DFT results

With r²SCAN with HSE06 band edges, we obtain for La5Si3 on Si(111) (remark: this method failed its lab check) a Schottky barrier to the conduction band of 0.41 eV and a Schottky barrier to the valence band of 0.71 eV.